With r2SCAN, we obtain for trigonal V₆O₂N [P3̄1m] a ρ_calc of 6.18 g cm⁻³, an atomization energy per atom of 5.57 eV per atom and an electronic density of states at the Fermi level N(E_F) of 0.747 per eV per atom. With r2SCAN, we obtain for trigonal YCuTe₂ [P3m1] a ρ_calc of 6.00 g cm⁻³, an E_compound − E_competing phases of 30 meV/atom and an atomization energy per atom of 4.20 eV per atom. Calculations on tetragonal TlAl₄P₃S₂ [P4̄m2] with rev-vdW-DF2 yield a ρ_calc of 3.57 g cm⁻³ and an E_compound − E_competing phases of 34 meV/atom. With r2SCAN, we obtain for rhombohedral La₃InO₆ [R3̄] a ρ_calc of 6.16 g cm⁻³ and an E_compound − E_competing phases of 32 meV/atom. Calculations on NaBiW2O8 [I-4] with r2SCAN+rVV10 yield a ρ_calc of 7.75 g cm⁻³, an E_compound − E_competing phases of -13 meV/atom and an atomization energy per atom of 5.80 eV per atom. Measurements on Ta2B (I4/mcm) find a density of 15.18 g/cm³ (C16, tetragonal, calculated from the unit cell). Calculations on tetragonal Ta₂B [I4/mcm] with r2SCAN yield a ρ_calc of 15.19 g cm⁻³, an E_compound − E_competing phases of 31 meV/atom, an atomization energy per atom of 7.95 eV per atom and an electronic density of states at the Fermi level N(E_F) of 0.44 per eV per atom. Calculations on monoclinic SmPdAu₃ [Cm] with r2SCAN yield a ρ_calc of 14.67 g cm⁻³, an E_compound − E_competing phases of 60 meV/atom and an electronic density of states at the Fermi level N(E_F) of 0.32 per eV per atom. Calculations on tetragonal Ni₅CuSi₂ [P4/mmm] with PBE yield a ρ_calc of 7.83 g cm⁻³, an E_compound − E_competing phases of 48 meV/atom, an atomization energy per atom of 4.94 eV per atom and an electronic density of states at the Fermi level N(E_F) of 0.44 per eV per atom. With PBE, we obtain for hexagonal LiBaRh [P6₃/mmc] a ρ_calc of 5.60 g cm⁻³, an E_compound − E_competing phases of 77 meV/atom, an atomization energy per atom of 3.13 eV per atom and an electronic density of states at the Fermi level N(E_F) of 0.06 per eV per atom. With r2SCAN, we obtain for orthorhombic Y₂Zr₃Si₃ [Cmcm] a ρ_calc of 5.25 g cm⁻³, an E_compound − E_competing phases of 60 meV/atom, an atomization energy per atom of 5.70 eV per atom and an electronic density of states at the Fermi level N(E_F) of 0.71 per eV per atom. With r2SCAN, we obtain for orthorhombic RbMoO₂(AsO₄) [Fddd] a ρ_calc of 4.03 g cm⁻³, an E_compound − E_competing phases of -2 meV/atom and an atomization energy per atom of 4.80 eV per atom. With r2SCAN+rVV10, we obtain for trigonal Tl₂MgS₂ [P3̄m1] a ρ_calc of 6.69 g cm⁻³, an E_compound − E_competing phases of 31 meV/atom and an atomization energy per atom of 3.44 eV per atom. Calculations on orthorhombic Be₂Al₃As₃I₄ [C222₁] with r2SCAN+rVV10 yield a ρ_calc of 4.23 g cm⁻³, an E_compound − E_competing phases of 32 meV/atom and an atomization energy per atom of 3.43 eV per atom. Calculations on trigonal PbCdI₃ [P3̄m1] with r2SCAN+rVV10 yield a ρ_calc of 5.76 g cm⁻³, an E_compound − E_competing phases of 31 meV/atom and an atomization energy per atom of 2.38 eV per atom. With r2SCAN, we obtain for Ba3Dy4O9 [R3] a ρ_calc of 7.36 g cm⁻³. Calculations on orthorhombic Gd₂Ni₂In [Cmmm] with r2SCAN yield a ρ_calc of 8.76 g cm⁻³, an atomization energy per atom of 4.43 eV per atom and an electronic density of states at the Fermi level N(E_F) of 0.60 per eV per atom. Calculations on tetragonal BaLaCuO₄ [I4mm] with PBEsol yield a ρ_calc of 7.00 g cm⁻³ and an electronic density of states at the Fermi level N(E_F) of 0.04 per eV per atom. Calculations on hexagonal YScNi [P6̄2m] with PBE yield a ρ_calc of 4.99 g cm⁻³, an E_compound − E_competing phases of 20 meV/atom, an atomization energy per atom of 4.68 eV per atom and an electronic density of states at the Fermi level N(E_F) of 1.10 per eV per atom. With r2SCAN+rVV10, we obtain for monoclinic Sr₂SiSe₄ [P2₁] a ρ_calc of 4.45 g cm⁻³, an E_compound − E_competing phases of -37 meV/atom and an atomization energy per atom of 4.41 eV per atom. Calculations on orthorhombic AmFeC₂ [Amm2] with r2SCAN yield a ρ_calc of 10.23 g cm⁻³, an E_compound − E_competing phases of 21 meV/atom, an atomization energy per atom of 5.63 eV per atom and an electronic density of states at the Fermi level N(E_F) of 0.40 per eV per atom. With vdW-DF3-opt2, we obtain for lucabindiite (KAs₄O₆Cl) a ρ_calc of 3.68 g cm⁻³ and an E_compound − E_competing phases of -11 meV/atom. Calculations on tetragonal Pt₅ZnP [P4/mmm] with r2SCAN yield a ρ_calc of 16.96 g cm⁻³, an E_compound − E_competing phases of -44 meV/atom, an atomization energy per atom of 5.22 eV per atom and an electronic density of states at the Fermi level N(E_F) of 0.40 per eV per atom. Calculations on cubic Rh₃CdB [Pm3̄m] with PBE yield a ρ_calc of 10.12 g cm⁻³, an E_compound − E_competing phases of 13 meV/atom, an atomization energy per atom of 5.04 eV per atom and an electronic density of states at the Fermi level N(E_F) of 0.93 per eV per atom. Calculations on Hf2InB2 [P-6m2] with r2SCAN yield a ρ_calc of 11.12 g cm⁻³, an E_compound − E_competing phases of -36 meV/atom, an atomization energy per atom of 6.28 eV per atom and an electronic density of states at the Fermi level N(E_F) of 0.23 per eV per atom.